DFT results

At the PET-OMat-S+D3(BJ) (machine-learned potential) level, monoclinic Mo2WSe6 (Cm) shows a lowest Γ-point phonon frequency excluding acoustic modes (imaginary reported as negative) of 118.0 1/cm. At the MACE-MPA-0 (machine-learned potential) level, orthorhombic ZrHf3C4 (Cmmm) shows a volume of 12.7 Å^3/atom. At the r2SCAN meta-GGA level, Zr3In2Ga (P4/mmm) shows a volume of 20.9 Å^3/atom. According to r2SCAN meta-GGA, orthorhombic PtPdAgIn (Cmm2) has a volume of 16.8 Å^3/atom.